Computed values

cubic CoSeS (P213, #198); GAM; near-Fermi-level density of states (DOS, window half-width ≈ 0.4 eV): 0.783 states/eV per atom
SrNi4Cu8 (C2/m), Zn substituting for Ni, 1 in 8; GGA-PBEsol; near-Fermi-level density of states (DOS, window half-width ≈ 0.4 eV): 0.575 states/eV per atom
MgRh2BiO6 (R3), C substituting for O (3-fold site), 1 in 24; r²SCAN; near-Fermi-level density of states (DOS, window half-width ≈ 0.4 eV): 0.257 states/eV per atom
beta-Ti3Au (Pm-3n), Zr substituting for Au, 12.5% Zr; r²SCAN; near-Fermi-level density of states (DOS, window half-width ≈ 0.4 eV): 1.147 states/eV per atom
rhombohedral SrNiAl2 (R-3m, #166), substitutional lead impurity at the aluminum site, 1 in 16; HISS; near-Fermi-level density of states (DOS, window half-width ≈ 0.4 eV): 0.446 states/eV per atom
tetragonal MgCuIn4 (I4/mcm, #140), substitutional silver impurity at the magnesium site, 1 in 4; TM (remark: doubtful); near-Fermi-level density of states (DOS, window half-width ≈ 0.4 eV): 0.329 states/eV per atom
tetragonal YFeC (P42/mmc, #131), substitutional lutetium impurity at the yttrium site, 1 in 8; HSE; near-Fermi-level density of states (DOS, window half-width ≈ 0.4 eV): 0.283 states/eV per atom; DOS spin polarization near EF: 16.16 %; total spin moment per cell: 22.06 Bohr magnetons; largest on-site spin moment: 2.696 Bohr magnetons
monoclinic PtNb2Se6 (C2/m, #12), neutral selenium vacancy defect (site 3 of 3), 27-atom cell; rVV10; near-Fermi-level density of states (DOS, window half-width ≈ 0.4 eV): 0.342 states/eV per atom
infinite-layer SrCuO2 (P4/mmm), Al substituting for Cu, 25% Al; PBEsol+D3(BJ) (remark: doubtful: the average over energy may be far from the value at the Fermi level itself, and can even change the other way); near-Fermi-level density of states (DOS, window half-width ≈ 0.4 eV): 0.128 states/eV per atom
tetragonal Sc7TaAg4Zn4 (I4/mmm, #139), close pair; r²SCAN+SOC; near-Fermi-level density of states (DOS, window half-width ≈ 0.4 eV): 0.786 states/eV per atom
marcasite-type RuN2, substitutional carbon impurity at the nitrogen site, 25% C; r²SCAN; near-Fermi-level density of states (DOS, window half-width ≈ 0.4 eV): 0.397 states/eV per atom
HfNi2Si2 (I4/mmm), Pt substituting for Ni, 1 in 10; GGA-PBEsol; near-Fermi-level density of states (DOS, window half-width ≈ 0.4 eV): 0.541 states/eV per atom
hexagonal BaZnGa (P-6m2, #187), neutral gallium self-interstitial, 24-atom cell; r²SCAN; near-Fermi-level density of states (DOS, window half-width ≈ 0.4 eV): 0.669 states/eV per atom
Mg11YCu (C2/m), Li substituting for Mg (next to 1 Cu, 9 Mg and 2 Y), 2.27% Li; r²SCAN (remark: doubtful); near-Fermi-level density of states (DOS, window half-width ≈ 0.4 eV): 0.467 states/eV per atom
cubic CrCo7 (Fm-3m, #225), neutral cobalt vacancy defect (next to 10 Co and 2 Cr), 32-atom cell; GGA-PBEsol (remark: doubtful); near-Fermi-level density of states (DOS, window half-width ≈ 0.4 eV): 1.335 states/eV per atom; DOS spin polarization near EF: -41.75 %; total spin moment per cell: 27.8 Bohr magnetons; largest on-site spin moment: 1.718 Bohr magnetons
tetragonal Y2IrAuC (P4/mmm, #123), substitutional nickel impurity at the gold site, 12.5% Ni; optB86b-vdW; near-Fermi-level density of states (DOS, window half-width ≈ 0.4 eV): 0.398 states/eV per atom
orthorhombic Ti3AsN (Cmcm, #63); OFR2; near-Fermi-level density of states (DOS, window half-width ≈ 0.4 eV): 0.535 states/eV per atom
tetragonal CrFe2GaC (P4/mmm, #123), neutral carbon vacancy defect, 30-atom cell; r²SCAN+rVV10; near-Fermi-level density of states (DOS, window half-width ≈ 0.4 eV): 0.666 states/eV per atom; DOS spin polarization near EF: -28.67 %; total spin moment per cell: 39.65 Bohr magnetons; largest on-site spin moment: 2.533 Bohr magnetons
monoclinic Pt2SSe2Te (Cm, #8), substitutional nitrogen impurity at the sulfur site (site 1 of 2), 1 in 6; rVV10; near-Fermi-level density of states (DOS, window half-width ≈ 0.4 eV): 0.288 states/eV per atom
orthorhombic Cu4ZnAl3 (Pmma, #51), substitutional indium impurity at the aluminum site (site 1 of 3), 1 in 12; r²SCAN+SOC; near-Fermi-level density of states (DOS, window half-width ≈ 0.4 eV): 0.194 states/eV per atom
Cu2HgSnS2Te2 (Fmm2), Cd substituting for Hg, 1 in 4; BEEF-vdW; near-Fermi-level density of states (DOS, window half-width ≈ 0.4 eV): 0.214 states/eV per atom
tetragonal Ta2FeB2 (P4/mbm, #127), substitutional carbon impurity at the boron site, 1 in 12; HSE; near-Fermi-level density of states (DOS, window half-width ≈ 0.4 eV): 0.213 states/eV per atom; DOS spin polarization near EF: -5.96 %; total spin moment per cell: 13.65 Bohr magnetons; largest on-site spin moment: 2.690 Bohr magnetons
full-Heusler Co2FeAl, substitutional molybdenum impurity at the iron site, 1 in 8; r²SCAN; near-Fermi-level density of states (DOS, window half-width ≈ 0.4 eV): 0.258 states/eV per atom; DOS spin polarization near EF: 58.64 %; total spin moment per cell: 38 Bohr magnetons; largest on-site spin moment: 2.935 Bohr magnetons
rhombohedral Ti4MoC4N (R-3m, #166), substitutional oxygen impurity at the nitrogen site, 1 in 4; GGA-PBEsol; near-Fermi-level density of states (DOS, window half-width ≈ 0.4 eV): 0.359 states/eV per atom
tetragonal Ba2SrAu (P4/mmm, #123); r²SCAN; near-Fermi-level density of states (DOS, window half-width ≈ 0.4 eV): 0.991 states/eV per atom
orthorhombic Au8Ag3Ga2 (Cmmm, #65); GGA-PBEsol; near-Fermi-level density of states (DOS, window half-width ≈ 0.4 eV): 0.301 states/eV per atom
orthorhombic La2Au4GaSi3 (C222, #21); GGA-PBEsol; near-Fermi-level density of states (DOS, window half-width ≈ 0.4 eV): 0.360 states/eV per atom
monoclinic WAl4 (Cm, #8); GGA-PBEsol; near-Fermi-level density of states (DOS, window half-width ≈ 0.4 eV): 0.337 states/eV per atom
orthorhombic Sc4CS3 (Cmmm, #65); HISS; near-Fermi-level density of states (DOS, window half-width ≈ 0.4 eV): 0.234 states/eV per atom; arithmetic mean of the Voigt and Reuss shear moduli: 88.56 GPa; VRH Young's modulus: 213.4 GPa; Hill-averaged Poisson ratio: 0.205; longitudinal acoustic velocity (polycrystalline average): 8.072 km s⁻¹; transverse acoustic velocity vT in polycrystalline form: 4.916 km s⁻¹
monoclinic VSnS2Se2 (Pm, #6), substitutional bismuth impurity at the tin site (next to 1 S and 5 Se), 12.5% Bi; rVV10 (remark: doubtful: the cells may differ in a second way, such as a distortion that only some of them made, so their differences needn't come from the stated change); near-Fermi-level density of states (DOS, window half-width ≈ 0.4 eV): 0.493 states/eV per atom; DOS spin polarization near EF: 34.75 %; total spin moment per cell: 5.224 Bohr magnetons; largest on-site spin moment: 1.122 Bohr magnetons
tetragonal Ca8As5P (I-4, #82); r²SCAN; near-Fermi-level density of states (DOS, window half-width ≈ 0.4 eV): 0.643 states/eV per atom
Ta2Ru3 (I4/mmm); vdW-DF-cx; near-Fermi-level density of states (DOS, window half-width ≈ 0.4 eV): 0.697 states/eV per atom